With vdW-DF-cx, we obtain for Ni$_{2}$ZnCa$_{2}$ (No. 71) a density of states within about 0.2 eV of the Fermi energy of 0.507 states/eV per atom.

With HSE06, we obtain for Pt$_{3}$Au (No. 139) a density of states within about 0.2 eV of the Fermi energy of 0.972 states/eV per atom and an average electron speed at the Fermi level of 4.090 10⁵ m/s.

Calculations on GaRu$_{2}$Y$_{2}$ (No. 71) with LDA yield a density of states within about 0.2 eV of the Fermi energy of 0.808 states/eV per atom.

Calculations on PtV$_{7}$ (No. 139) with LDA yield a density of states within about 0.2 eV of the Fermi energy of 0.747 states/eV per atom.

With LDA, we obtain for ZrNb4 (R-3m) a density of states within about 0.2 eV of the Fermi energy of 1.504 states/eV per atom.

Calculations on Zn$_{2}$Ti$_{3}$Si (No. 123) (fixed Ti$_{3}$Zn$_{2}$Ga cell) with PBEsol+SOC yield a density of states within about 0.2 eV of the Fermi energy of 1.008 states/eV per atom.

With HSE06, we obtain for Cu3Au-type Ir$_{3}$Sc a density of states within about 0.2 eV of the Fermi energy of 0.683 states/eV per atom and an average electron speed at the Fermi level of 5.574 10⁵ m/s.

Calculations on Fe5Ga (Cmmm) (+1.6% biaxial strain in the (001) plane) with LDA yield a density of states within about 0.2 eV of the Fermi energy of 0.986 states/eV per atom, a DOS spin polarization near E$_{F}$ of -18.66 % and a highest spin moment of any atom of 2.345 Bohr magnetons.